Relaxed structures from a DFT study of one N2 molecule in amorphous GeSe

They can include metastable forms, forms that only their symmetry keeps from distorting, and reference structures, such as a clean host or a free molecule. Many lattices were held, and may come from another functional. Learned potentials proposed many of the starting structures, and made any amorphous part.

A cell of the film with one added N2 (52 Ge, 2 N and 52 Se atoms), relaxed in r2SCAN+rVV10:
106
Lattice="14.1155 0.3093 -0.1191 0.3107 13.9028 0.3472 -0.1155 0.3459 13.9422" pbc="T T T"
Ge 12.955 8.33 0.478
Se 10.869 13.85 0.496
Ge 9.593 7.187 0.697
Se 0.524 10.886 0.831
Ge 10.942 2.213 0.902
Se 4.189 5.237 0.929
Se 6.73 0.753 1.109
Se 11.737 6.287 1.071
Se 0.922 7.209 1.438
Ge 5.454 11.55 1.449
Ge 13.3 2.219 1.661
Ge 7.295 3.664 1.927
Se 7.69 6.165 1.915
Se 9.456 9.284 1.854
Ge 3.923 9.667 2.081
Se 0.233 3.955 2.267
Ge 11.752 9.536 2.327
Ge 1.885 13.364 2.28
Ge 1.499 9.333 2.395
Se 2.942 1.589 2.454
Ge 9.742 12.706 2.49
Ge 9.472 2.669 2.718
Se 4.827 7.771 3.248
Ge 6.861 12.843 3.164
Se 11.88 11.702 3.276
Se 13.588 0.769 3.547
Ge 5.551 3.099 3.631
Ge 4.805 0.645 3.781
Se 9.683 0.632 3.908
Se 10.624 4.352 3.906
Se 3.313 11.885 3.933
Se 12.502 8.155 4.287
Se 3.814 4.575 4.398
Ge 2.389 2.649 4.627
Ge 0.517 9.073 4.705
Se 7.457 10.039 4.657
Ge 14.001 2.704 5.058
Se 7.258 3.585 5.233
Ge 5.587 8.647 5.313
Ge 11.386 2.927 5.74
Se 9.116 7.114 5.801
Se 1.987 7.607 5.835
Ge 10.767 9.368 5.84
Se 14.177 11.362 5.794
Ge 7.676 1.041 6.031
Se 3.863 1.217 6.075
Ge 2.349 11.716 6.082
Ge 6.748 6.894 6.679
Ge 4.019 10 6.761
Ge 7.654 10.841 6.877
Se 0.124 0.574 6.975
Se 12.169 5.042 7.007
Ge 5.961 4.521 7.112
Se 9.388 12.498 7.139
Se 5.549 11.818 7.334
Se 9.531 2.248 7.42
Se 2.38 4.849 7.69
Ge 10.034 5.995 7.738
Ge 2.749 13.564 7.793
Se 12.089 9.067 7.919
Ge 0.795 6.774 7.957
Ge 8.332 4.23 8.111
Se 6.421 0.678 8.358
Ge 8.302 9.319 8.74
Se 6.451 7.796 8.925
Ge 13.902 1.869 9.077
Ge 10.375 7.974 9.169
Ge 3.301 9.618 9.153
Ge 8.428 13.027 9.314
Ge 12.295 3.977 9.392
Se 1.177 10.871 9.45
Ge 5.474 2.802 9.845
Ge 1.991 4.158 9.895
Ge 11.856 12.382 9.932
Se 2.003 1.831 10.122
Se 2.336 7.659 10.204
Se 7.657 4.191 10.462
Se 14.014 5.394 10.482
Se 8.257 10.947 10.5
Se 4.588 11.026 10.638
Se 10.036 14.153 10.619
Se 13.777 13.805 10.733
Ge 2.466 12.462 11.103
Se 3.922 4.686 11.281
Ge 0.722 9.209 11.293
Ge 11.037 7.029 11.394
Se 5.519 0.922 11.459
N 12.168 2.705 11.647
N 11.709 1.691 11.767
Ge 12.461 9.09 11.916
Se 11.9 11.379 12.204
Ge 5.634 9.398 12.308
Ge 8.491 2.865 12.35
Se 8.899 7.824 12.365
Ge 1.902 10.702 12.907
Ge 8.58 14.169 12.906
Se 10.221 4.245 13.262
Ge 3.194 3.818 13.511
Se 6.573 3.913 13.518
Ge 4.602 1.535 13.604
Ge 0.627 4.024 13.718
Ge 6.079 6.45 13.674
Se 3.534 9.047 13.682
Se 0.322 1.514 13.833
Se 6.82 10.993 13.801
Se 3.674 13.272 14.224

A cell of the film with one added N2 (52 Ge, 2 N and 52 Se atoms), relaxed in r2SCAN+rVV10:
106
Lattice="14.1155 0.3093 -0.1191 0.3107 13.9028 0.3472 -0.1155 0.3459 13.9422" pbc="T T T"
Se 10.92 13.667 0.446
Ge 12.939 8.235 0.541
Ge 9.532 7.107 0.641
Se 4.324 5.061 0.665
Ge 10.823 2.069 0.758
Se 0.395 10.742 0.837
Se 11.657 6.153 0.949
Se 6.795 0.641 1.031
Ge 1.516 3.412 1.067
Ge 5.415 11.44 1.414
Ge 13.035 2.197 1.795
Ge 7.099 3.57 1.815
Se 7.593 6.092 1.766
Se 0.782 7.134 1.834
Se 9.378 9.149 1.885
Ge 3.875 9.548 2.029
Ge 1.656 13.372 2.218
Se 2.802 1.527 2.428
Ge 11.661 9.413 2.355
Ge 9.706 12.632 2.425
Ge 9.294 2.665 2.533
Ge 1.437 9.34 2.492
Se 13.816 4.196 2.783
Ge 6.898 12.749 3.078
Se 4.758 7.668 3.23
Se 11.757 11.571 3.336
Se 13.533 0.613 3.554
Ge 5.374 2.922 3.555
Se 9.66 0.637 3.73
Ge 4.642 0.353 3.846
Se 10.306 4.349 3.852
Se 3.162 12.05 3.902
Se 3.675 4.505 4.231
Se 12.422 8.101 4.353
Se 7.36 9.953 4.619
Ge 2.283 2.587 4.664
Ge 0.412 9.081 4.756
Ge 13.892 2.566 5.106
Se 7.064 3.494 5.175
Ge 5.494 8.565 5.301
Ge 11.233 2.879 5.567
Se 9.03 7.065 5.807
Se 1.905 7.577 5.803
Ge 7.617 0.982 5.864
Ge 10.682 9.327 5.864
Se 14.085 11.335 5.89
Se 3.766 1.139 6.08
Ge 2.254 11.729 6.077
Ge 6.659 6.815 6.686
Ge 3.93 9.998 6.709
Ge 7.601 10.76 6.839
Se 12.066 4.865 6.987
Ge 5.868 4.426 7.114
Se 9.368 12.397 7.057
Se -0.044 0.331 7.169
Se 9.466 2.139 7.258
Se 5.501 11.779 7.289
Se 2.211 4.763 7.54
Ge 9.979 5.91 7.711
Ge 0.653 6.7 7.834
Se 12.008 9.025 7.94
Ge 2.633 13.499 7.875
Ge 8.285 4.127 7.994
Se 6.44 0.597 8.205
Ge 8.239 9.24 8.713
Se 6.364 7.745 8.919
Ge 3.125 9.739 9.106
Ge 13.823 1.739 9.222
Ge 10.319 7.887 9.176
Ge 8.455 12.96 9.235
Ge 12.175 3.722 9.396
Se 1.036 11.023 9.536
Ge 5.52 2.567 9.71
Ge 1.903 4.079 9.764
Se 2.176 7.716 10.03
Se 1.994 1.758 10.063
Ge 11.99 12.401 10.093
Se 7.692 3.939 10.342
Se 13.854 5.176 10.383
Se 8.161 10.911 10.443
Se 10.069 14.104 10.548
Se 4.474 11.021 10.661
Se 3.924 4.724 10.957
Ge 0.601 9.22 11.223
Se 13.568 13.999 11.223
Se 5.632 0.672 11.336
Ge 10.982 6.939 11.418
Ge 2.428 12.473 11.354
Ge 12.396 9.022 11.936
Ge 8.655 2.61 12.164
Se 8.868 7.829 12.319
Ge 5.496 9.278 12.257
Se 11.684 11.25 12.283
Se 10.76 3.619 12.649
N 1.041 6.861 12.827
Ge 8.603 13.967 12.807
N 1.164 5.754 12.913
Ge 1.801 10.57 12.935
Ge 3.292 3.683 13.138
Se 6.813 3.81 13.349
Ge 6.181 6.327 13.44
Ge 4.718 1.395 13.457
Se 3.417 8.897 13.712
Se 6.742 10.779 13.786
Se 0.158 1.923 13.912
Se 3.671 13.191 14.182

A cell of the film with one added N2 (52 Ge, 2 N and 52 Se atoms), relaxed in r2SCAN+rVV10:
106
Lattice="14.0916 0.0484 0.2731 0.0524 14.2498 0.4409 0.2779 0.4466 14.1601" pbc="T T T"
Se 13.59 0.594 0.394
Se 2.894 1.526 0.424
Se 6.064 2.198 0.362
Se 10.604 6.424 0.436
Ge 0.83 6.438 0.738
Ge 3.37 6.832 0.667
Ge 0.722 2.48 0.843
N 11.317 11.154 0.83
N 12.313 11.627 0.987
Se 8.599 13.612 1.033
Ge 8.084 3.395 1.19
Se 2.099 10.826 1.386
Se 11.423 3.393 1.716
Ge 8.798 1.151 2.072
Ge 3.38 8.93 2.165
Ge 4.529 1.599 2.45
Se 3.702 5.263 2.642
Se 5.614 9.759 2.611
Ge 8.535 11.717 2.607
Ge 6.081 6.411 2.663
Se 4.541 13.359 2.809
Ge 13.262 6.557 2.925
Se 12.753 8.875 3.004
Ge 10.991 1.5 3.14
Se 0.555 2.68 3.21
Se 0.756 13.18 3.191
Se 7.45 4.33 3.426
Se 8.974 8.017 3.367
Ge 11.568 4.873 3.552
Ge 13.293 0.685 3.762
Ge 6.613 12.906 3.862
Se 7.381 0.869 4.066
Ge 9.334 5.788 4.125
Se 10.386 12.591 4.121
Se 2.386 8.466 4.405
Se 0.298 5.922 4.752
Ge 5.839 9.313 4.953
Ge 3.311 6.132 5.052
Se 5.831 6.817 5.133
Se 3.206 0.795 5.269
Ge 12.145 8.917 5.323
Ge 8.331 9.277 5.344
Se 10.387 2.128 5.361
Ge 12.824 3.911 5.521
Ge 1.423 13.341 5.475
Ge 10.374 10.691 5.603
Se 13.48 0.265 6.11
Ge 3.683 9.666 6.148
Se 13.906 10.399 6.073
Se 6.3 12.214 6.167
Ge 9.175 14.159 6.199
Ge 9.089 5.813 6.568
Ge 1.756 2.301 6.83
Ge 13.132 7.178 6.95
Ge 2.627 11.792 7.017
Se 11.413 5.309 7.221
Ge 4.448 13.483 7.206
Se 8.825 8.049 7.33
Se 3.791 3.592 7.767
Ge 7.607 4.147 7.82
Se 10.652 11.629 7.804
Se 7.299 0.767 7.908
Se 4.11 8.304 8.022
Ge 12.931 10.883 8.182
Ge 2.05 6.876 8.322
Se 1.636 0.553 8.645
Se 10.959 0.59 8.764
Ge 1.091 11.265 8.918
Se 13.574 3.703 9.184
Se 12.572 8.868 9.447
Ge 5.03 14.518 9.433
Ge 9.531 3.973 9.467
Se 6.562 5.747 9.504
Ge 0.908 8.826 9.508
Ge 8.747 0.589 9.705
Ge 11.541 2.659 9.813
Se 5.319 12.054 9.86
Ge 3.004 3.816 9.964
Ge 1.027 2.28 10.143
Ge 8.731 9.691 10.424
Se 10.299 5.987 10.519
Se 2.742 6.058 10.592
Ge 8.228 7.179 10.717
Se 8.423 2.561 11.231
Ge 0.893 12.051 11.297
Se 4.576 2.695 11.411
Ge 6.556 4.246 11.564
Se 8.832 12.958 11.583
Ge 6.603 12.104 11.806
Ge 1.188 9.611 11.871
Se 12.966 13.3 11.907
Ge 13.664 1.21 12.175
Se 11.644 2.406 12.175
Se 10.542 9.515 12.244
Se 6.993 9.814 12.211
Se 3.542 9.597 12.334
Se 2.553 13.393 12.301
Ge 12.104 7.486 12.48
Se 7.616 6.727 13.106
Ge 9.577 5.084 13.381
Se 0.769 4.815 13.575
Ge 3.596 11.684 13.554
Ge 4.345 4.01 13.69
Se 5.692 12.796 13.899
Se 13.95 8.73 13.976
Ge 8.99 8.753 14.111

A cell of the film with one added N2 (52 Ge, 2 N and 52 Se atoms), relaxed in r2SCAN+rVV10:
106
Lattice="14.0916 0.0484 0.2731 0.0524 14.2498 0.4409 0.2779 0.4466 14.1601" pbc="T T T"
Se 13.73 0.644 0.417
Se 3.022 1.781 0.383
Se 6.138 2.266 0.424
Ge 3.39 6.911 0.428
Se 10.587 6.424 0.528
Ge 0.878 6.504 0.807
Ge 0.806 2.559 0.873
Se 8.691 13.63 0.958
Ge 8.202 3.372 1.214
Se 2.173 10.8 1.336
Se 11.489 3.399 1.753
Ge 8.881 1.122 2.051
Ge 3.49 8.914 2.053
Se 3.941 5.123 2.193
Ge 4.569 1.621 2.471
Ge 6.203 6.394 2.518
Ge 8.591 11.695 2.482
Se 5.656 9.794 2.672
Se 4.556 13.391 2.729
Ge 13.29 6.605 3.005
Se 12.703 8.908 3.016
Ge 11.053 1.485 3.138
Se 0.743 13.105 3.185
Se 0.626 2.656 3.251
Se 7.503 4.327 3.403
Se 8.996 8.011 3.442
Ge 11.621 4.872 3.597
Ge 6.634 12.869 3.742
Ge 13.342 0.658 3.752
Se 7.419 0.819 4.005
Se 10.407 12.534 4.046
Ge 9.371 5.77 4.163
Se 2.34 8.468 4.165
Se 0.249 5.992 4.9
Se 5.822 6.759 4.998
Ge 5.8 9.303 5.018
Se 3.143 0.711 5.205
Se 10.41 2.091 5.35
Ge 3.348 6.175 5.264
Ge 12.054 8.893 5.325
Ge 8.313 9.232 5.426
Ge 1.401 13.237 5.475
Ge 12.863 3.898 5.56
Ge 10.335 10.696 5.594
Ge 3.483 9.558 6.021
Se 6.275 12.127 6.029
Se 13.884 10.285 6.126
Ge 9.209 14.129 6.149
Se 13.512 14.426 6.537
Ge 9.055 5.75 6.597
Ge 1.647 2.223 6.766
Ge 12.966 7.178 7.017
Ge 2.624 11.736 7.07
Ge 4.478 13.439 7.117
Se 11.366 5.203 7.247
Se 3.487 7.572 7.425
Se 8.927 7.996 7.37
Se 3.586 3.729 7.615
Se 7.399 0.764 7.83
Se 10.632 11.659 7.783
Ge 7.555 4.133 7.911
Ge 12.89 10.896 8.196
N 6.238 9.53 8.358
Se 1.686 0.527 8.636
Ge 1.388 6.645 8.608
Ge 4.984 0.468 8.814
Se 11.012 0.585 8.809
Ge 1.034 11.294 8.97
Se 13.578 3.66 9.172
N 5.727 8.987 9.187
Ge 9.515 3.966 9.52
Se 6.555 5.766 9.572
Ge 0.798 8.874 9.638
Se 12.478 8.997 9.601
Ge 8.783 0.598 9.692
Ge 11.539 2.658 9.862
Ge 3.017 3.787 9.916
Se 5.246 12.305 9.908
Ge 1.048 2.258 10.129
Se 10.307 5.989 10.541
Ge 8.831 9.687 10.541
Se 2.693 5.999 10.632
Ge 8.236 7.173 10.773
Se 8.409 2.524 11.249
Se 4.6 2.591 11.198
Ge 0.865 12.094 11.367
Se 8.866 12.946 11.541
Ge 6.431 4.165 11.612
Ge 6.622 12.173 11.794
Ge 1.165 9.672 11.957
Se 12.944 13.294 12.111
Ge 13.693 1.242 12.211
Se 11.678 2.446 12.231
Se 3.548 9.682 12.236
Se 6.983 9.873 12.202
Se 2.539 13.458 12.32
Se 10.515 9.568 12.462
Ge 12.097 7.561 12.593
Se 7.616 6.684 13.148
Ge 9.612 5.076 13.402
Ge 3.637 11.743 13.51
Se 0.734 4.908 13.649
Se 5.725 12.844 13.901
Ge 4.578 4.362 14.018
Se 13.953 8.801 14.078
Ge 8.937 8.677 14.253

A cell of the film with one added N2 (52 Ge, 2 N and 52 Se atoms), relaxed in r2SCAN+rVV10:
106
Lattice="14.0916 0.0484 0.2731 0.0524 14.2498 0.4409 0.2779 0.4466 14.1601" pbc="T T T"
Se 13.748 0.701 0.385
Se 6.014 2.367 0.389
Se 10.55 6.448 0.552
Ge 0.731 6.459 0.735
Ge 0.534 2.741 0.832
Ge 3.304 6.74 0.837
Se 2.903 2.754 0.962
Se 8.502 13.701 0.983
Se 2.107 10.793 1.218
Ge 8.037 3.473 1.287
Se 11.363 3.366 1.754
Ge 8.725 1.193 2.076
Ge 3.313 8.935 2.193
Ge 8.465 11.747 2.483
Ge 4.712 1.713 2.624
Se 5.522 9.792 2.701
Se 4.542 13.501 2.744
Ge 6.006 6.488 2.848
Se 3.66 5.363 2.938
Ge 13.159 6.586 2.897
Se 12.628 8.903 2.941
Ge 10.92 1.451 3.15
Se 0.391 2.667 3.232
Se 0.755 13.166 3.181
Se 8.882 8.015 3.402
Se 7.374 4.357 3.539
Ge 11.505 4.877 3.575
Ge 13.22 0.625 3.724
Ge 6.561 12.925 3.81
Se 10.336 12.546 4.002
Se 7.347 0.867 4.083
Ge 9.276 5.796 4.181
Se 2.275 8.583 4.436
Se 0.245 5.943 4.703
Ge 5.742 9.404 5.059
Ge 3.239 6.303 5.242
Se 3.158 0.785 5.252
Se 5.771 6.895 5.318
Ge 12.021 8.911 5.261
Se 10.388 2.054 5.394
Ge 8.236 9.283 5.369
Ge 12.825 3.933 5.509
Ge 10.268 10.69 5.53
Ge 1.369 13.335 5.471
Se 13.758 10.42 6.011
Se 13.418 0.237 6.078
Se 6.205 12.21 6.105
Ge 3.558 9.716 6.212
Ge 9.164 14.092 6.174
Ge 9.08 5.842 6.625
Ge 1.714 2.277 6.823
Ge 13.061 7.203 6.893
Ge 2.518 11.822 7.073
Ge 4.383 13.483 7.21
Se 11.393 5.322 7.253
Se 8.783 8.088 7.359
Se 3.793 3.512 7.728
Se 10.52 11.657 7.722
Ge 7.634 4.118 7.826
Se 7.404 0.708 7.901
Se 3.909 8.347 8.1
Ge 12.763 10.84 8.113
Ge 1.92 6.791 8.262
Se 1.593 0.478 8.601
Se 11.078 0.418 8.811
Ge 0.886 11.185 8.861
Se 13.585 3.647 9.201
Ge 0.726 8.723 9.423
Se 12.377 8.834 9.394
Ge 5.189 14.354 9.437
Ge 9.571 3.843 9.459
Se 6.648 5.708 9.532
Se 5.621 11.886 9.639
Ge 8.845 0.433 9.71
Ge 11.584 2.529 9.801
Ge 3.017 3.76 9.925
Ge 1.053 2.203 10.118
Ge 8.947 9.538 10.403
Se 2.656 5.992 10.532
Se 10.425 5.765 10.615
Ge 8.413 7.042 10.733
Se 8.464 2.407 11.207
Ge 0.804 11.856 11.237
Se 4.549 2.7 11.43
Ge 6.618 4.132 11.527
Se 8.928 12.804 11.6
Ge 6.721 11.883 11.685
Ge 1.155 9.438 11.793
Se 2.756 13 11.791
Se 7.025 9.583 12.011
Ge 13.725 1.148 12.174
Se 11.685 2.31 12.171
Se 3.497 9.256 12.284
Se 13.025 13.138 12.291
Se 10.568 9.52 12.383
Ge 12.082 7.479 12.611
Se 7.682 6.611 13.083
Ge 3.618 11.414 13.345
Ge 4.593 4.428 13.501
Se 0.363 4.986 13.514
Ge 9.65 5.008 13.521
N 3.658 0.684 13.752
Se 5.732 12.464 13.763
Se 13.924 8.793 13.995
Ge 8.871 8.712 14.109
N 2.843 14.288 14.469

A cell of the film with one added N2 (52 Ge, 2 N and 52 Se atoms), relaxed in r2SCAN+rVV10:
106
Lattice="14.0916 0.0484 0.2731 0.0524 14.2498 0.4409 0.2779 0.4466 14.1601" pbc="T T T"
Se 6.043 2.404 0.441
Se 13.532 0.883 0.514
Se 10.582 6.432 0.547
Se 2.935 2.248 0.716
Ge 0.739 6.53 0.769
Ge 3.299 6.786 0.776
Ge 0.622 2.775 0.95
Se 8.561 13.749 0.983
Se 2.116 10.804 1.095
Ge 8.082 3.501 1.326
Se 11.38 3.432 1.809
Ge 8.772 1.219 2.103
Ge 3.322 8.968 2.151
Ge 8.473 11.781 2.464
Ge 4.657 1.79 2.625
Se 5.508 9.854 2.678
Se 4.553 13.578 2.684
Se 3.603 5.283 2.839
Ge 5.956 6.442 2.792
Ge 13.137 6.635 2.91
Se 12.581 8.943 2.923
Ge 10.962 1.507 3.189
Se 0.806 13.236 3.179
Se 0.454 2.742 3.337
Se 8.838 8.03 3.401
Se 7.367 4.374 3.556
Ge 11.486 4.935 3.624
Ge 13.273 0.683 3.758
Ge 6.553 12.971 3.765
Se 10.35 12.554 3.987
Se 7.372 0.883 4.09
Ge 9.249 5.834 4.215
Se 2.267 8.564 4.381
Se 0.215 6.004 4.725
Ge 5.708 9.425 5.029
Ge 3.208 6.244 5.165
Se 5.718 6.894 5.243
Ge 11.979 8.936 5.243
Se 3.191 0.781 5.313
Se 10.4 2.073 5.432
Ge 8.196 9.305 5.362
Ge 10.233 10.711 5.521
Ge 1.404 13.349 5.481
Ge 12.808 3.996 5.555
Se 13.733 10.424 5.998
Se 13.45 0.24 6.1
Se 6.195 12.209 6.058
Ge 3.52 9.698 6.186
Ge 9.181 14.098 6.159
Ge 9.044 5.87 6.657
Ge 1.726 2.272 6.879
Ge 13.017 7.258 6.899
Ge 2.512 11.81 7.086
Ge 4.404 13.447 7.242
Se 11.363 5.368 7.289
Se 8.714 8.118 7.367
Se 10.489 11.65 7.727
Se 3.815 3.497 7.78
Se 7.502 0.746 7.896
Ge 7.614 4.135 7.864
Se 3.885 8.317 8.061
Ge 12.729 10.84 8.098
Ge 1.897 6.769 8.256
Se 1.581 0.495 8.673
Se 11.162 0.409 8.845
Ge 0.838 11.18 8.852
Se 13.602 3.681 9.247
Ge 0.715 8.713 9.412
Se 12.36 8.848 9.412
Ge 5.337 14.3 9.438
Ge 9.571 3.839 9.472
Se 6.633 5.717 9.578
Se 5.958 11.869 9.56
Ge 8.926 0.424 9.727
Ge 11.604 2.542 9.812
Ge 3.028 3.777 9.965
Ge 1.065 2.237 10.179
Ge 8.961 9.533 10.432
Se 2.661 6.018 10.531
Se 10.412 5.759 10.643
Ge 8.401 7.042 10.764
Se 8.475 2.392 11.211
Ge 0.841 11.825 11.229
Se 3.014 12.645 11.407
Se 4.551 2.75 11.506
Ge 6.644 4.128 11.575
Ge 6.839 11.907 11.714
Se 9.042 12.832 11.665
Ge 1.189 9.397 11.789
Se 7.072 9.607 12.093
Se 11.66 2.316 12.181
Ge 13.732 1.227 12.267
Se 3.516 9.068 12.357
Se 10.59 9.506 12.397
Se 13.197 13.152 12.505
Ge 12.102 7.465 12.607
Se 7.679 6.61 13.115
Ge 3.704 11.307 13.254
Ge 9.658 5.011 13.526
N 2.344 14.52 13.497
Se 0.511 4.996 13.594
Ge 4.526 4.407 13.659
Se 5.724 12.532 13.721
Se 13.915 8.809 13.975
Ge 8.888 8.718 14.127
N 2.902 14.145 14.387

A cell of the film with one added N2 (52 Ge, 2 N and 52 Se atoms), relaxed in r2SCAN+rVV10:
106
Lattice="14.0916 0.0484 0.2731 0.0524 14.2498 0.4409 0.2779 0.4466 14.1601" pbc="T T T"
Se 6.043 2.38 0.426
Se 13.391 0.94 0.522
Se 10.616 6.416 0.515
N 2.433 13.585 0.478
Se 2.911 2.119 0.608
Ge 0.756 6.523 0.763
Ge 3.317 6.752 0.755
Ge 0.627 2.744 0.934
Se 8.574 13.736 0.999
Se 2.121 10.726 1.128
Ge 8.094 3.486 1.305
Se 11.352 3.447 1.826
Ge 8.769 1.212 2.113
Ge 3.367 8.914 2.143
Ge 8.491 11.778 2.492
Ge 4.609 1.749 2.569
Se 5.539 9.836 2.659
Se 4.558 13.525 2.693
Se 3.626 5.245 2.796
Ge 5.983 6.416 2.764
Ge 13.152 6.638 2.903
Se 12.597 8.947 2.921
Ge 10.947 1.525 3.214
Se 0.743 13.217 3.199
Se 0.471 2.742 3.32
Se 8.852 8.034 3.402
Se 7.397 4.366 3.541
Ge 11.497 4.95 3.632
Ge 13.26 0.701 3.776
Ge 6.564 12.96 3.785
Se 10.355 12.572 4.014
Se 7.358 0.885 4.095
Ge 9.262 5.842 4.218
Se 2.293 8.533 4.366
Se 0.228 6.004 4.72
Ge 5.728 9.396 5.004
Ge 3.217 6.211 5.135
Se 5.731 6.874 5.214
Ge 11.99 8.938 5.241
Se 3.192 0.773 5.305
Se 10.373 2.1 5.449
Ge 8.211 9.309 5.365
Ge 10.25 10.717 5.533
Ge 1.389 13.35 5.485
Ge 12.814 4.004 5.557
Se 13.752 10.419 5.993
Se 13.452 0.264 6.121
Se 6.213 12.204 6.076
Ge 3.544 9.69 6.162
Ge 9.163 14.118 6.184
Ge 9.059 5.877 6.659
Ge 1.738 2.275 6.872
Ge 13.039 7.267 6.9
Ge 2.521 11.799 7.065
Ge 4.405 13.437 7.232
Se 11.382 5.38 7.291
Se 8.726 8.122 7.37
Se 10.516 11.642 7.743
Se 3.824 3.498 7.774
Se 7.451 0.756 7.908
Ge 7.616 4.153 7.859
Se 3.925 8.321 8.043
Ge 12.76 10.838 8.099
Ge 1.932 6.782 8.249
Se 1.584 0.502 8.671
Se 11.119 0.431 8.815
Ge 0.87 11.188 8.848
Se 13.607 3.675 9.239
Ge 0.749 8.725 9.406
Se 12.394 8.843 9.406
Ge 5.287 14.286 9.445
Ge 9.57 3.867 9.466
Se 6.626 5.736 9.57
Se 5.908 11.855 9.59
Ge 8.893 0.453 9.724
Ge 11.595 2.554 9.789
Ge 3.034 3.78 9.958
Ge 1.068 2.236 10.184
Se 2.668 6.02 10.529
Ge 8.929 9.573 10.455
Se 10.398 5.8 10.626
Ge 8.379 7.075 10.766
Se 8.475 2.429 11.214
Ge 0.862 11.859 11.221
Se 4.571 2.738 11.478
Se 2.981 12.787 11.509
Ge 6.641 4.156 11.57
Ge 6.809 11.941 11.735
Se 9.011 12.869 11.666
Ge 1.21 9.427 11.777
Se 11.653 2.326 12.153
Se 7.086 9.653 12.159
Ge 13.712 1.211 12.268
Se 3.552 9.146 12.294
Se 10.615 9.501 12.374
Se 13.145 13.156 12.41
Ge 12.135 7.456 12.576
Se 7.683 6.637 13.126
Ge 3.696 11.348 13.273
Ge 9.649 5.02 13.489
Ge 4.507 4.35 13.642
Se 0.523 4.985 13.598
Se 5.704 12.593 13.739
N 1.967 14.159 13.816
Se 13.94 8.802 13.96
Ge 8.955 8.716 14.144

A cell of the film with one added N2 (52 Ge, 2 N and 52 Se atoms), relaxed in r2SCAN+rVV10:
106
Lattice="14.0916 0.0484 0.2731 0.0524 14.2498 0.4409 0.2779 0.4466 14.1601" pbc="T T T"
Se 6.036 2.367 0.413
Se 13.342 0.967 0.506
Se 2.888 2.067 0.542
Se 10.631 6.41 0.5
N 2.371 13.572 0.583
Ge 0.773 6.529 0.77
Ge 3.338 6.733 0.751
Ge 0.622 2.736 0.918
Se 8.579 13.73 0.992
Se 2.146 10.685 1.166
Ge 8.09 3.48 1.293
Se 11.34 3.455 1.829
Ge 8.765 1.208 2.104
Ge 3.41 8.881 2.148
Ge 4.572 1.715 2.528
Ge 8.498 11.772 2.486
Se 5.57 9.823 2.664
Se 4.551 13.486 2.692
Se 3.638 5.222 2.782
Ge 5.995 6.4 2.764
Ge 13.163 6.641 2.906
Se 12.609 8.95 2.925
Ge 10.935 1.535 3.217
Se 0.693 13.191 3.228
Se 0.481 2.738 3.304
Se 8.861 8.034 3.406
Se 7.411 4.356 3.539
Ge 11.506 4.953 3.635
Ge 13.247 0.71 3.785
Ge 6.567 12.948 3.781
Se 10.357 12.576 4.01
Se 7.344 0.882 4.08
Ge 9.271 5.841 4.218
Se 2.315 8.513 4.362
Se 0.233 6.004 4.727
Ge 5.747 9.384 5.009
Ge 3.225 6.19 5.132
Se 5.74 6.861 5.214
Ge 11.997 8.936 5.243
Se 3.182 0.77 5.291
Se 10.353 2.113 5.448
Ge 8.23 9.31 5.373
Ge 10.266 10.724 5.53
Ge 1.369 13.354 5.499
Ge 12.821 4.003 5.558
Se 13.771 10.4 6.003
Se 13.443 0.289 6.135
Se 6.219 12.204 6.075
Ge 3.558 9.682 6.156
Ge 9.143 14.131 6.185
Ge 9.063 5.879 6.657
Ge 1.738 2.282 6.864
Ge 13.043 7.267 6.908
Ge 2.525 11.793 7.052
Ge 4.402 13.437 7.218
Se 11.386 5.375 7.288
Se 8.75 8.123 7.376
Se 10.537 11.647 7.739
Se 3.827 3.505 7.762
Se 7.425 0.764 7.897
Ge 7.612 4.167 7.859
Se 3.939 8.319 8.041
Ge 12.779 10.838 8.106
Ge 1.938 6.794 8.255
Se 1.589 0.51 8.664
Se 11.1 0.44 8.788
Ge 0.896 11.192 8.851
Se 13.607 3.681 9.227
Ge 0.763 8.735 9.42
Se 12.408 8.847 9.417
Ge 5.259 14.287 9.439
Ge 9.57 3.878 9.458
Se 6.634 5.752 9.573
Se 5.856 11.854 9.6
Ge 8.877 0.467 9.704
Ge 11.591 2.558 9.767
Ge 3.04 3.786 9.947
Ge 1.07 2.245 10.175
Se 2.68 6.024 10.529
Ge 8.934 9.588 10.468
Se 10.403 5.805 10.628
Ge 8.388 7.088 10.771
Se 8.474 2.437 11.203
Ge 0.881 11.89 11.217
Se 4.583 2.739 11.457
Ge 6.644 4.166 11.569
Se 2.958 12.888 11.592
Se 8.995 12.877 11.639
Ge 6.792 11.949 11.73
Ge 1.223 9.459 11.782
Se 11.651 2.326 12.13
Se 7.094 9.666 12.17
Ge 13.707 1.208 12.25
Se 3.571 9.205 12.264
Se 13.118 13.169 12.331
Se 10.623 9.521 12.386
Ge 12.15 7.481 12.563
Se 7.688 6.643 13.126
Ge 3.697 11.381 13.297
Ge 9.65 5.019 13.472
Ge 4.493 4.329 13.632
Se 0.53 4.995 13.601
Se 5.713 12.617 13.746
Se 13.958 8.812 13.964
N 1.804 13.953 14.014
Ge 8.984 8.704 14.162
